Simulation summary

At the PBEsol on r2SCAN+rVV10 geometries level, a freestanding (011)-oriented ZrO<sub>2</sub> thin film 8 cation layers thick, cut from the ferroelectric orthorhombic Pca2_1 phase (polar axis: c, cell area: 38 Å², adsorbed H<sub>2</sub>O: 4 per face, H⁺ moved from positive to negative face: 1) (remark: not checked against measurements; rough, as the bare film leaves this phase) shows a reaction energy per cell of the bare film taking up H<sub>2</sub>O (negative when exothermic) of -8.095 eV.

At the r2SCAN+rVV10 level, MoO2Cl2 adsorbed on a full inhibitor layer of acetic acid (bound by AcOH → C2H3O* + O* + ½ H2; 3.9 per nm²) on bare Mo(110) (1.54 nm² cell) shows a shortest distance from the molecule's Mo to an inhibitor's O of 2.11 Å, a shortest distance from the molecule's O to the surface's Mo of 2.07 Å, a precursor Mo height relative to the top of the undisturbed layer (highest heavy atom) of -0.4 Å and a q<sub>Bader</sub> of the adsorbed molecule of -0.82 e.

At the LAK on r2SCAN geometries level, an O atom (bonded to 1 In, 1 Ga and 1 Zn; 2.78 Å from the defect) at an O vacancy (charge +2; the missing O was bonded to 2 In and 2 Zn; nearest metals In at 2.4 Å, Zn at 2.4 Å, In at 2.4 Å, Zn at 2.5 Å and Zn at 3.2 Å) in a-InGaZnO<sub>4</sub> cooled at a rate of 270 × 10¹² K/s (remark: such values missed their lab check; a learned potential made the glass) shows a ¹⁷O NMR quadrupolar coupling parameter C_Q of 4.90 MHz.

According to HSE06 (partly with r2SCAN force constants) + T-matrix and Boltzmann transport, an indium dopant on a gallium site in hexagonal GaN (charge state 0, 1×10²⁰ defects per cm³) (remark: the same calculation in r2SCAN missed its lab check) has a κ<sub>lat</sub> perpendicular to c at room temperature of 152 W m-1 K-1 and a κ<sub>L</sub> ∥ c at room temperature of 148 W m-1 K-1.

At the PBEsol ΔSCF on HSE06 geometries level, a Si atom (bonded to 2 O at 1.60 to 1.61 Å and 2 N at 1.73 to 1.86 Å; 2.2 Å from the defect's centre; 2.0 Å into the amorphous Si4O5N2 from the interface) at interstitial H (charge +1; at the interface) in a stack of Si<sub>4</sub>O<sub>5</sub>N<sub>2</sub>/Si(001) stack (remark: atoms' shifts narrowly missed their lab check; one small model of the interface; the frozen core made Si's shifts 12% too large in test molecules) shows a Si 2p binding energy shift with respect to the same atom without the defect of 0.94 eV, a Si 2p chemical shift due to initial-state effects, relative to the same atom in the defect-free system of 0.92 eV and a screening part of the defect-induced Si 2p core-level shift (same atom, with vs. without the defect) of 0.02 eV.

According to ωB97M-V//r2SCAN+rVV10, the etch step *Al + *OH + HF(g) → *Al-F + H2O(g) (HF turning OH into H2O; once the site has reacted with 1 HF) on clean (0001) facet of α-Al<sub>2</sub>O<sub>3</sub> (1.37 nm² slab cell) (remark: not checked against measurements; a surface atom is also pulled from its site) has an overall reaction energy, separated reactants to separated products of 1.84 eV and a ΔE from separated reactants to adsorbed products, prior to desorption of 0.51 eV.

At the PBEsol level, an atomic S adsorbate on the (111)-oriented surface of cubic Cu (Fm-3m, No. 225) (non-reconstructed (332) vicinal, 11.7 Å terraces separated by close-packed type-B steps with triangular microfacets, S atoms 7.6 Å apart along the step, each binding 2 step-edge, 1 step-bottom and 2 terrace Cu) (remark: not checked against measurements) shows a ΔE vs. lowest-energy terrace site of -0.31 eV.

At the ωB97M-V without VV10//ωB97X-D3(BJ) level, gaseous Co(CO)4 (name: tetracarbonylcobalt) (remark: not checked against measurements) shows a mean static electronic polarisability of 13.4 Å³.

At the transition-state theory on RPBE//r2SCAN+rVV10 level, the etch step HF(g) → F (on 1 Al) + H (on 3 Al) (HF breaking its H-F bond) on adsorbate-free Al(111) (1.10 nm² slab cell) (remark: not checked against measurements) shows a common logarithm of the reaction frequency per free site in s⁻¹ at 25 °C, gas supplied at 1 Torr of -1.7, a common logarithm of the reaction frequency per free site in s⁻¹ at 250 °C, gas supplied at 1 Torr of 0.4 and a common logarithm of the reaction frequency per free site in s⁻¹ at 600 °C, gas supplied at 1 Torr of 1.7.

At the HSE06 level, a dangling bond of Si3≡Si• type near the Si(001)/Al<sub>2</sub>O<sub>3</sub> interface (0.9 Å into the Si from interface 1, the upper (001) face of Si against Al2O3, total charge +1, reaction: Si-H + H in a bond of the channel → bare Si + H2) (remark: one path at one site in one model; an end point may not be fully relaxed; the path dips below its end; this method missed its lab check) shows a ΔE of the final state (reference: dangling bond alone at q = 0, free H<sub>2</sub>, one hole at the Si VBM) of 0.30 eV.

According to RPBE on r2SCAN+rVV10 geometries, single Ti adatom on a free-standing pristine GaSe monolayer (remark: not checked against measurements; the highest hop lies on one face, not in the crossing; a lower state that displaces an atom of the sheet isn't counted) has a through-sheet diffusion barrier from the deepest site of 1.40 eV.

According to ωB97M-V//ωB97X-D3(BJ), gaseous SnCl(NCMe) (name: (acetonitrile)chlorotin) (remark: not checked against measurements) has an adiabatic electron affinity (anion is a weakly bound complex of fragments) of 1.33 eV.

According to PBE0-D3(BJ) on r2SCAN+rVV10 geometries, the reaction Si-O + H2S → Si-SH + H-O of one molecule with one Si-O bond in SiO<sub>2</sub> (amorphous) (one representative site, d(Si–O) = 1.61 Å, ∠Si–O–Si = 158°, attacked Si bound to 4 O, leaving O to 2 Si) (remark: barely checked against measurements; a learned potential made the glass; probably about 0.2 eV too low, to judge by coupled cluster on molecules) has a reaction barrier measured from the free molecule and the empty glass of 2.00 eV and a reaction barrier measured from the molecule's most stable state beside the bond of 2.40 eV.

At the r2SCAN-D4//ωB97X-D3(BJ) level, the gas-phase dissociation AuCl(PMe3) → AuCl + PMe3 (remark: not checked against measurements) shows a bond dissociation energy at 0 K of 3.35 eV.

At the CCSD(T)//ωB97X-D3(BJ) level, gaseous Si(O)HMe (name: hydrido(methyl)oxosilicon) (remark: not checked against measurements; the ion is at best metastable) shows an IE_ad of 10.04 eV.

At the HISS level, W_Ga-H complex near the a-HfO<sub>2</sub>/a-InGaZnO<sub>4</sub> interface (2.8 Å deep in a-InGaZnO<sub>4</sub>, measured from interface 1) (remark: one site in one model; includes a wider rearrangement of the stack; an unsure charge correction; not checked against measurements) shows an E<sub>bind</sub> of H (isolated-atom reference, positive = stable against loss of the atom), E<sub>F</sub> at the amorphous InGaZnO<sub>4</sub> VBM of 6.98 eV, an energy required to remove the H atom to a free atom, with the Fermi level at midgap of amorphous InGaZnO<sub>4</sub> of 5.21 eV and an energy required to remove the H atom to a free atom, with the Fermi level at the CBM of amorphous InGaZnO<sub>4</sub> of 2.83 eV.